First-principles data

crystal & space group & system & method & remark & result \\
\hline
CdInPSe & R3m & F on Se's site & r2SCAN+rVV10 with HSE06 band edges & further charges may be stable & ε(-1/+1) − E$_v$ 1.35 eV; E$_c$ − ε(-1/+1) 0.01 eV \\
(Lu$_{0.75}$In$_{0.25}$)$_2$Si$_2$O$_7$ & #12 & randomly mixed alloy & r²SCAN & - & average volume per atom 12.4 Å³/atom \\